According to hybrid DFT (HSE06), a neutral missing Pt atom (v$_{Pt}$) (8-fold site) in Nb$_{4}$Pt$_{5}$Sn$_{5}$ intermetallic [I$\bar{4}$] (28-atom supercell) has a computed max. energy gap near E$_{F}$ of 0.865 eV and a computed HOMO-LUMO gap of 0.865 eV.
According to DFT (PBEsol), the barium gallium tantalum oxide Ba$_{4}$GaTaO$_{8}$ [Cmmm] has a bulk elastic modulus of 110 GPa.
According to DFT (r2SCAN), the (10$\bar{1}$0) face of hafnium palladium arsenide HfPdAs [P$\bar{6}$2m] (23.0 Å thick) has a mean nearest-neighbor separation of 2.582 angstrom, a slab thickness d between the centres of the outermost atoms of 21.68 angstrom and a shortest interatomic distance d$_{min}$ of 2.458 angstrom.
According to DFT (r2SCAN), a neutral Al-on-Te antisite in Al2SnTe [I-42d] (32-atom cell) (remark: doubtful: the moment doesn't fit the electron count, so bands are partly filled on this k-mesh) has a computed max. energy gap near E$_{F}$ of 0.520 eV and a computed HOMO-LUMO gap of 0.000 eV.